Q: What does rev-vdW-DF2 give for SiS2 (C2/c, #15)?
A: The bulk modulus is 17 GPa.

Task: estimate the PET-MAD-S 1.6 (machine-learned potential) result for Sr2Pd (I4/mcm).
Answer: bulk modulus 29 GPa

Q: What does PET-MAD-S 1.6 (machine-learned potential) give for Pd5Zn (P-62m, #189)?
A: The bulk modulus is 164 GPa.

Q: What does PET-OMAD-S (machine-learned potential) give for CuHg2BS4 (I-4, #82)?
A: The bulk modulus is 81 GPa.

Q: What does MACE-MPA-0 (machine-learned potential) give for La4Sn2O (I4/mmm, #139)?
A: The bulk modulus is 52 GPa.

Task: estimate the PET-MAD-S 1.6 (machine-learned potential) result for Ba6IrPtAu2 (R3, #146).
Answer: bulk modulus 28 GPa

Task: estimate the EAM (force field) result for Ti3WNi2 (P4/mmm, #123) (remark: doubtful: it relaxed to a cell whose proportions differ from the given one's by over 8%).
Answer: bulk modulus 150 GPa

Task: estimate the PET-OMat-S (machine-learned potential) result for V3Cu2 (I4/mmm, #139).
Answer: bulk modulus 165 GPa

Q: What does PET-OMAD-S (machine-learned potential) give for SrRh2Sn2 (P4/nmm, #129)?
A: The bulk modulus is 99 GPa.

Q: What does PET-MAD-S 1.6 (machine-learned potential) give for Mg4PtSn (R-3m, #166)?
A: The bulk modulus is 55 GPa.

Task: estimate the PET-OMat-S (machine-learned potential) result for Ti3Co3Ni2Al2 (C2/m).
Answer: bulk modulus 161 GPa

Q: What does DFT-PBEsol give for Li2PbGeCl6 (R3)?
A: The bulk modulus is 19 GPa.

Task: estimate the DFT-PBEsol result for V3Mn2ReCo3Pt3 (P-1, #2) (remark: doubtful).
Answer: bulk modulus 249 GPa

Task: estimate the DFT-PBEsol result for K2Cd2SSe2 (C2/m, #12).
Answer: bulk modulus 21 GPa

Task: estimate the EAM (force field) result for Fe2Pd2Ni3Pt3 (P1, #1).
Answer: bulk modulus 203 GPa

Q: What does DFT-PBEsol give for Au5Ag6Sn (Immm, #71)?
A: The bulk modulus is 133 GPa.

Q: What does rVV10 give for HfSn2S3Se3 (R3)?
A: The bulk modulus is 34 GPa.

Task: estimate the DFT-PBEsol result for BaSnBi2 (Cmcm, #63).
Answer: bulk modulus 39 GPa

Task: estimate the DFT-PBEsol result for CaAg2S2 (P-3m1).
Answer: bulk modulus 71 GPa

Q: What does PET-MAD-S 1.6 (machine-learned potential) give for TiPdSi2 (P4/mmm)?
A: The bulk modulus is 143 GPa.

Q: What does DFT-PBEsol give for Ca2LuSbO6 (R-3, #148)?
A: The bulk modulus is 142 GPa.

Q: What does SevenNet-0 (machine-learned potential) give for La2Zn2AsSbO2 (P4mm, #99)?
A: The bulk modulus is 59 GPa.

Task: estimate the PET-OMat-S (machine-learned potential) result for Ta2WN3 (P-6m2, #187).
Answer: bulk modulus 344 GPa

Task: estimate the EAM (force field) result for Co4Pt5Ni4 (I4/m, #87).
Answer: bulk modulus 201 GPa